| compound | symmetry | system | theory | remark | result |
|---|---|---|---|---|---|
| InGaZnO4 | P2/m | Al on Ga's site next to interstitial O, Ga and Zn ordered in rows, charge 0, on the O site with 1 Ga at 1.94 Å and 3 In at 2.21 to 2.23 Å, atom: O with 1 Al at 1.84 Å, 2 Zn at 1.97 Å, 1 Ga at 2.01 Å and 1 O at 2.37 Å, 1.8 Å from the defect | HSE06 ΔSCF on r²SCAN geometries | such values missed their lab check | core-level O 1s binding-energy shift (relative to the same site in the perfect crystal) -0.05 eV; core-level O 1s binding-energy shift (relative to the mean over O's sites in the perfect crystal) 0.01 eV |
| Σ7 (111) twist grain boundary in diamond-cubic C | - | - | r2SCAN meta-GGA | from thin grains and few k-points, so it can be tenths of an eV off | highest occupied level relative to the bulk valence band maximum -0.08 eV; lowest empty level relative to the bulk conduction band minimum 0.24 eV |
| free-standing (001) slab of polar orthorhombic (Pca21) ZrO2 with 6 cation layers | - | 3 H2O added per 27 Å² cell on each of the two surfaces, polar c axis, (+) and (−) faces those of the as-cut slab | LDA on r²SCAN+rVV10 geometries | not checked against measurements | energy of the crystal that it was cut from relative to the bulk monoclinic (P21/c) phase 40.1 meV per cation |
| an O vacancy near the interface of SiO2 on the polar faces of 4H-SiC | - | 3.8 Å into the amorphous SiO2 from interface 2, the C face, (000-1), of 4H-SiC against SiO2, at a site bonded to 2 Si | HSE06 hybrid DFT | one site in one model | net spin moment (charge state +1) 1 μB; shortest distance across the vacancy, Si-Si (charge state +1) 5.04 Å; largest Hirshfeld spin of one atom, on Si (charge state +1) 0.70 μB |
| CuAu-I ordered In0.5Ga0.5As | P-4m2 | C_As–C_As pair, In and Ga in alternate (001) planes (the real alloy is mostly random), charge +2, atom: In with 2 C at 2.64 to 3.11 Å, 2 As at 2.70 to 2.80 Å and 1 In at 3.07 Å, 2.0 Å from the defect | r²SCAN ΔSCF | such values missed their lab check, which had only other elements; one k-point can split like atoms by about 0.3 eV | core-level In 3d binding-energy shift (relative to the perfect crystal) 0.74 eV; initial-state part of the In 3d shift (relative to the perfect crystal) 0.75 eV; final-state (screening) part of the In 3d shift (relative to the perfect crystal) -0.01 eV |
| gas-phase formation of MoHI3 and BH2I from MoI4 and BH3 via ligand exchange | - | - | collision-limit rate theory on ωB97M-V//ωB97X-D3(BJ) | not checked against measurements; no saddle was found, and the real rate may be far lower | log10 of an upper bound on the reaction probability per collision (100 °C, high-pressure limit) -4.8; log10 of an upper bound on the reaction probability per collision (200 °C, high-pressure limit) -3.3; log10 of an upper bound on the reaction probability per collision (300 °C, high-pressure limit) -2.4; log10 of an upper bound on the reaction probability per collision (400 °C, high-pressure limit) -1.7 |
| gas-phase reaction Zr(NMe2)3(OEt) → ZrH(NMe2)3 + MeCHO | - | - | r²SCAN-D4//PBE0-D3(BJ) | not checked against measurements; the saddle lies below the separated products | activation enthalpy at 298 K (one step) 207.2 kJ/mol |
| Al3Sc | Pm-3m | free-standing 1.02 nm thick (100) film, 5 atomic layers, both faces Al-terminated, with 6 F atoms/nm² adsorbed in an ordered layer on the top face, 300 K, current along [010] | r2SCAN meta-GGA | not checked against measurements | ballistic conductance per width (Fermi level shifted by -0.2 eV) 6.21 G₀/nm; ballistic conductance per width (Fermi level shifted by -0.1 eV) 5.75 G₀/nm; ballistic conductance per width (Fermi level shifted by +0.1 eV) 4.92 G₀/nm; ballistic conductance per width (Fermi level shifted by +0.2 eV) 5.66 G₀/nm |
| HfF4(100) | - | ligand transfer F* + B(CH3)3 → CH3* + BF(CH3)2, which hands CH3 to a top Hf atom (originally bonded to 6 F), 1.52 nm² cell | ωB97M-V//r²SCAN+rVV10 | r2SCAN+rVV10 missed its lab check on barriers | activation barrier (from the adsorbed state) 0.43 eV; transition-state energy (relative to the separated reactants) 0.03 eV; reverse barrier (from the adsorbed products) 0.23 eV; overall barrier (largest rise from any state to a later one, desorption included) 1.05 eV |
| reactant complex of the gas-phase oxidative addition Mo(CH2CHCH2)Cp(CO) + SiH4 → MoH(CH2CHCH2)(SiH3)Cp(CO) | - | calculated as a singlet | ωB97X-D3(BJ) | - | Si-H distance (bond that the reaction breaks) 1.48 Å; Si-H Mayer bond order (bond that the reaction breaks) 0.95; Mo-Si distance (bond that the reaction forms) 4.74 Å; Mo-Si Mayer bond order (bond that the reaction forms) 0.00; Mo-H distance (bond that the reaction forms) 4.13 Å; Mo-H Mayer bond order (bond that the reaction forms) 0.00 |
| 4H-silicon carbide | - | Mg_Si defect, quasi-cubic Si site, spin moment 3 μB in charge state +1 and 2 μB in charge state 0 | HISS | such values missed their lab check | vertical emission energy if radiative (electron capture at charge +1) 2.70 eV; vertical photoionization energy (electron release from charge 0) 3.56 eV; vertical emission energy if radiative (hole capture at charge 0) 0.12 eV; vertical photoionization energy (hole release from charge +1) 0.98 eV |
| diamond cubic silicon | Fd-3m | Re_i defect, lowest-energy configuration for each charge state | DD-r²SCAN | - | relaxation volume (charge -1, Fermi level at the valence band top) -1.7 Å³; relaxation volume (charge -1, Fermi level at the conduction band bottom) 1.0 Å³; slope of the formation energy with tensile biaxial strain in the (001) plane (charge -1, Fermi level at the valence band top) 13 meV/%; slope of the formation energy with tensile strain under uniaxial stress along [110] (charge -1, Fermi level at the valence band top) 6 meV/% |